{"compound": "atomic S adsorbed on bare monoclinic ZrO₂(1̄11)", "system": "0.75/nm² coverage", "method": "RPBE-D3//r2SCAN+rVV10", "remark": "not checked against measurements", "E_ad (negative values indicate attraction to the surface) [eV]": -2.41}
{"compound": "a parallel bilayer of MoS2 sliding from AbA BcB to AbA CaC stacking", "system": "at -2% biaxial strain, sites lettered from the bottom, anions in capitals", "method": "LDA", "remark": "not checked against measurements; the LDA lacks long-range dispersion", "interlayer binding energy per unit area [meV Å⁻²]": 12.41}
{"compound": "rearranged form of amorphous SiO2 with F", "system": "one impact of a neutral 15 eV Ar atom, incident along the normal, aimed at a point 0.1 Å from the highest Si atom, on a line that passes 0.89 Å from F 0.8 Å above the top and 0.10 Å from Si 0.4 Å below the top, slab at 0 K, at the moment of the greatest force on the projectile", "method": "r2SCAN molecular dynamics", "remark": "the total energy wasn't well conserved; one trajectory, not a mean; a learned potential made the glass", "E_kin of the projectile [eV]": 7.71}
{"compound": "low-density amorphous InGaZnO₄ (5.53 g/cm³)", "system": "O atom (bonded to 2 In, 1 Ga and 1 Zn; to 1 In, 1 Ga and 1 Zn without the defect; 2.55 Å from the defect) at an O vacancy (charge +2; the missing O was bonded to 1 In, 1 Ga and 2 Zn; nearest metals Ga at 2.4 Å, In at 2.5 Å, Zn at 2.5 Å, Zn at 2.8 Å and Ga at 3.2 Å)", "method": "r²SCAN", "remark": "not checked against measurements; a learned potential made the glass; without the cell's charged background, about 0.2 eV higher per unit of positive charge; with the core hole its sign may differ", "O 1s binding energy shift without final-state effects, relative to the O average in the defect-free film [eV]": -0.11, "O 1s binding energy shift without final-state effects, relative to the same atom in the absence of the defect [eV]": 0.55}
{"compound": "the gas-phase reaction Ti(OH)(OMe)3 → Ti(OH)(OMe)2 + OMe", "method": "a collision-limit estimate on r2SCAN-D4//PBE0-D3(BJ)", "remark": "not checked against measurements", "upper-bound log10 k(p→∞) at 200 °C, with k in s⁻¹": -24.2, "upper-bound log10 k(p→∞) at 300 °C, with k in s⁻¹": -16.6, "upper-bound log10 k(p→∞) at 400 °C, with k in s⁻¹": -11.2}
{"compound": "SrTiO₃ (strontium titanate)", "space_group": "Pm3̄m", "system": "cubic perovskite structure, in tension along [110], other stresses relaxed", "method": "r²SCAN", "remark": "this method missed its lab check; in r2SCAN the structure is unstable, or nearly so, even before it's strained; run without spin, though a magnetic state lies lower at the highest stress; earlier instabilities weren't tested", "ideal tensile strength σ_ideal at the first Cauchy stress maximum [GPa]": 56.9}
{"compound": "Al,Ge-codoped polar orthorhombic (Pca2_1) ZrO₂ with Al on 6.25% and Ge on 3.12% of the cation sites and compensating vacancies on 1.56% of the O sites", "system": "zero stress, one Zr₂₉Al₂GeO₆₃ special quasirandom structure (SQS)", "method": "r2SCAN+rVV10", "remark": "the polar phase is strongly distorted", "effective coordination number of Al": 4.9, "mean bond distance of Al to its bonded neighbours [angstrom]": 1.892, "effective coordination number of Zr": 6.4, "mean bond distance of Zr to its bonded neighbours [angstrom]": 2.133, "effective coordination number of Ge": 5.7, "mean bond distance of Ge to its bonded neighbours [angstrom]": 1.896}
{"compound": "CuAl₂ (copper dialuminide)", "space_group": "I4/mcm", "system": "copper self-interstitial (Cuᵢ)", "method": "GGA-PBEsol", "remark": "not checked against measurements", "E_f,eff (300 °C, stoichiometric composition) [eV]": 1.21}